{"compound": "1T-HfS2", "system": "Ag replacing Hf", "method": "r2SCAN+rVV10", "remark": "this charge state isn't settled", "closest silver–sulfur distance, charge state -1 [Å]": 2.44, "silver displacement from the lattice site in the -1 charge state [Å]": 0.00}